DFT results

At the PBEsol ΔSCF on r2SCAN+rVV10 geometries level, a surface P atom (bonded to H and 3 In; 0.3 Å below the adsorbate-free surface's top heavy atom) beside the adsorbed product of the step N2H4 → NHNH2* + H* (N2H4 dissociates at a bond to H) on bare InP (110) substrate (0.68 nm⁻² coverage) (remark: its lab check passed, but had no case like this; the product may have lower forms) shows a BE(P 2p3/2) relative to E_vac of the surface prior to adsorption (single-line experimental calibration) of 134.23 eV and a P 2p3/2 chemical shift referenced to the substrate's own P 2p3/2 line of 0.73 eV.